{"compound": "CaTa2O6", "space_group": "C2/m", "method": "MACE-MPA-0 (machine-learned potential)", "lowest Γ-point phonon frequency excluding acoustic modes (imaginary reported as negative) [cm^-1]": 104.0}
{"compound": "AlB2-type TaB2", "space_group": "P6/mmm", "system": "+2.4% [11-20] uniaxial strain", "method": "r²SCAN", "lowest Γ-point phonon frequency excluding acoustic modes (imaginary reported as negative) [cm^-1]": 369.9}